DFT results

NaAgZnF4 [Imma], hydrogen in an interstitial position (H_{i}), at the chemical potential limit most favorable to the defect by r²SCAN with HSE06 band edges -> formation energy with Fermi level at valence band top (charge +1) -0.46 eV
GeTa2O6 [Cc], W on Ta's site, site 4a at 0.33 0.25 0.03, in the growth that favours it most by r²SCAN with HSE06 band edges -> formation energy with Fermi level at valence band top (charge +1) -1.21 eV, formation energy with Fermi level at valence band top (charge 0) 1.04 eV, formation energy with Fermi level at valence band top (charge -1) 3.71 eV
thortveitite-type indium disilicate, chlorine incorporated on the oxygen sublattice (Cl_{O}), growth environment most conducive to this defect, lattice site 2c (0, 0, 0.5) by r²SCAN with HSE06 band edges (remark: further charges may be stable) -> formation energy with Fermi level at valence band top (charge +1) -0.90 eV
K3Ge(OH)S3·H2O [P-1], vacant hydrogen site (Va_{H}), Wyckoff 2i, x = 0.36, y = 0.08, z = 0.38, at equilibrium with the decomposition phases by r²SCAN with HSE06 band edges -> formation energy with Fermi level at valence band top (charge +1) 0.21 eV
olivine-type Mg2SiS4 [Pnma], magnesium antisite on the silicon site (Mg_{Si}), at the chemical potential limit most favorable to the defect by r²SCAN with HSE06 band edges -> formation energy with Fermi level at valence band top (charge +4) 1.11 eV
BaSiN2 [Cmce], Fe on Si's site, in the growth that favours it most by r²SCAN with HSE06 band edges -> formation energy with Fermi level at valence band top (charge +2) -0.39 eV, formation energy with Fermi level at valence band top (charge +1) 0.14 eV
wolframite indium tantalate [P2/c], tungsten incorporated on the tantalum sublattice (W_{Ta}), at the chemical potential limit most favorable to the defect by r²SCAN with HSE06 band edges -> formation energy with Fermi level at valence band top (charge +1) -3.60 eV, formation energy with Fermi level at valence band top (charge 0) 0.55 eV, formation energy with Fermi level at valence band top (charge -1) 5.22 eV, formation energy with Fermi level at valence band top (charge -2) 10.45 eV, formation energy with Fermi level at valence band top (charge -3) 16.02 eV
Sr2GaNbO6 [I4/m], tungsten incorporated on the niobium sublattice (W_{Nb}), at the chemical potential limit most favorable to the defect by r²SCAN with HSE06 band edges (remark: further charges may be stable) -> formation energy with Fermi level at valence band top (charge +1) -3.36 eV, formation energy with Fermi level at valence band top (charge 0) 0.69 eV, formation energy with Fermi level at valence band top (charge -1) 5.15 eV, formation energy with Fermi level at valence band top (charge -2) 10.21 eV
SrCaNF [R3m], vacant calcium site (Va_{Ca}), at the chemical potential limit most favorable to the defect by r²SCAN with HSE06 band edges -> formation energy with Fermi level at valence band top (charge +3) 0.59 eV
Ba3Sr3Sb2N2 [P6_3/mmc], lanthanum incorporated on the barium sublattice (La_{Ba}), at the chemical potential limit most favorable to the defect by r²SCAN+rVV10 with HSE06 band edges (remark: further charges may be stable) -> formation energy with Fermi level at valence band top (charge +1) -0.84 eV, formation energy with Fermi level at valence band top (charge 0) 0.50 eV
chekhovichite (Bi2Te2O5(TeO3)2), tin incorporated on the bismuth sublattice (Sn_{Bi}), 4e site at (0.14, 0.12, 0.08), most favorable growth conditions for the defect by r²SCAN with HSE06 band edges -> formation energy with Fermi level at valence band top (charge +1) -0.62 eV
CaBi6V4O20 [P-1], vacant vanadium site (Va_{V}), 2i site at (0.06, 0.27, 0.76), under the growth conditions most favorable for the defect by r²SCAN with HSE06 band edges -> formation energy with Fermi level at valence band top (charge +3) 0.91 eV
ordered Mg0.5Hg0.5Te [I-42d], manganese incorporated on the magnesium sublattice (Mn_{Mg}), at the chemical potential limit most favorable to the defect by r²SCAN+rVV10 with HSE06 band edges -> formation energy with Fermi level at valence band top (charge +2) 0.43 eV, formation energy with Fermi level at valence band top (charge +1) 0.00 eV, formation energy with Fermi level at valence band top (charge 0) 0.04 eV
KScO2 [R-3m], scandium antisite on the potassium site (Sc_{K}), at the chemical potential limit most favorable to the defect by r²SCAN with HSE06 band edges -> formation energy with Fermi level at valence band top (charge +1) -0.47 eV
distorted antiperovskite Ca3AsN, calcium self-interstitial (Ca_{i}), at the chemical potential limit most favorable to the defect by r²SCAN with HSE06 band edges (remark: further charges may be stable) -> formation energy with Fermi level at valence band top (charge +2) 0.54 eV
Zn2TaN3 [Cmc2_1], tungsten incorporated on the tantalum sublattice (W_{Ta}), equilibrated with the crystal's decomposition phases by r²SCAN with HSE06 band edges -> formation energy with Fermi level at valence band top (charge +1) -1.48 eV